Computed values

Crystal  Space group  System  Method  Volume [Å³/atom]
TiSiC2  #156  (0001) in-plane biaxial strain of +1%  PET-OMat-S (machine-learned potential)  12.0
TiGe2S2O4  P1  -  SevenNet-l3i5 (machine-learned potential)  18.7
HfTiNiSi2  #119  -  DFT-PBEsol  15.0
BaAl4  #139  -  DFT-PBEsol  23.1